Hf2AgAu [Pmma], 197Au Mössbauer spectrum
functional: r2SCAN meta-GGA
nuclear quadrupole splitting of Au: -1.70 mm/s
principal component of the electric field gradient at the gold site: -15.8 ×10²¹ V/m²
ηQ(Au): 0.31

Al7Au3Y [R-3c], 197Au Mössbauer spectrum
functional: r2SCAN meta-GGA
nuclear quadrupole splitting of Au: -0.71 mm/s
principal component of the electric field gradient at the gold site: -6.07 ×10²¹ V/m²
ηQ(Au): 0.83

Al3IrPd2 [P4/mmm], 193Ir Mössbauer spectrum
functional: r2SCAN meta-GGA
nuclear quadrupole splitting of Ir: 0.50 mm/s
principal component of the electric field gradient at the iridium site: 3.24 ×10²¹ V/m²
ηQ(Ir): 0.00

IrSiY2 [P2_1/m], 193Ir Mössbauer spectrum
functional: r2SCAN meta-GGA
nuclear quadrupole splitting of Ir: 5.17 mm/s
principal component of the electric field gradient at the iridium site: 31.0 ×10²¹ V/m²
ηQ(Ir): 0.71

AlIrTi6 [Amm2], 193Ir Mössbauer spectrum
functional: r2SCAN meta-GGA
nuclear quadrupole splitting of Ir: -1.35 mm/s
principal component of the electric field gradient at the iridium site: -8.73 ×10²¹ V/m²
ηQ(Ir): 0.10

AlAuSn [P4/nmm], 197Au Mössbauer spectrum
functional: r2SCAN meta-GGA
nuclear quadrupole splitting of Au: -1.03 mm/s
principal component of the electric field gradient at the gold site: -9.71 ×10²¹ V/m²
ηQ(Au): 0.00

La2IrAgAu [P4/nmm], 197Au Mössbauer spectrum
functional: r2SCAN meta-GGA
nuclear quadrupole splitting of Au: -2.09 mm/s
principal component of the electric field gradient at the gold site: -19.7 ×10²¹ V/m²
ηQ(Au): 0.00

Cs2Cu2AuBr6 [C2/m], 197Au Mössbauer spectrum
functional: r²SCAN+rVV10
nuclear quadrupole splitting of Au: 1.35 mm/s
principal component of the electric field gradient at the gold site: 12.7 ×10²¹ V/m²
ηQ(Au): 0.06

Ir2Mg3Si3 [Pnma], 193Ir Mössbauer spectrum
functional: r2SCAN meta-GGA
nuclear quadrupole splitting of Ir: -2.70 mm/s
principal component of the electric field gradient at the iridium site: -16.2 ×10²¹ V/m²
ηQ(Ir): 0.72

AuBa2Ga [P2_1/m], 197Au Mössbauer spectrum
functional: r2SCAN meta-GGA
nuclear quadrupole splitting of Au: -4.42 mm/s
principal component of the electric field gradient at the gold site: -41.5 ×10²¹ V/m²
ηQ(Au): 0.16

Au2GaY3 [P4/mmm], 197Au Mössbauer spectrum
functional: r2SCAN meta-GGA
nuclear quadrupole splitting of Au: 0.18 mm/s
principal component of the electric field gradient at the gold site: 1.71 ×10²¹ V/m²
ηQ(Au): 0.00

AuNiZn2 [I4/mmm], 197Au Mössbauer spectrum
functional: r2SCAN meta-GGA
nuclear quadrupole splitting of Au: 1.19 mm/s
principal component of the electric field gradient at the gold site: 11.2 ×10²¹ V/m²
ηQ(Au): 0.00